Task: estimate the DFT (r2SCAN) result for orthorhombic Pt1 Sn2 Sr3 in Pnma.
Answer: PDOS(EF) of strontium 4d orbitals per eV per atom of Sr 0.43, PDOS(EF) of platinum 5d orbitals per eV per atom of Pt 0.50, PDOS(EF) of tin 5s orbitals per eV per atom of Sn 0.013 and PDOS(EF) of tin 5p orbitals per eV per atom of Sn 1.14

Task: estimate the DFT (r2SCAN) result for tetragonal Rh4 Ti1 Zn3 in I4/mmm.
Answer: PDOS(EF) of titanium 3d orbitals per eV per atom of Ti 0.40, PDOS(EF) of rhodium 4d orbitals per eV per atom of Rh 0.49 and PDOS(EF) of zinc 3d orbitals per eV per atom of Zn 0.022